Au(111) with 3.4 Br per nm² on its terrace, etch step *AuBr + *Br → AuBr2(g) (the Au is an adatom, and takes Br from the terrace), 1.16 nm² cell by r²SCAN+rVV10 => Au-Br distance at the transition state (a bond that the reaction forms) 3.00 Å, Au-Br distance at the transition state (a bond that the reaction breaks) 2.98 Å, lower bound on the transition state's imaginary frequency 39 cm-1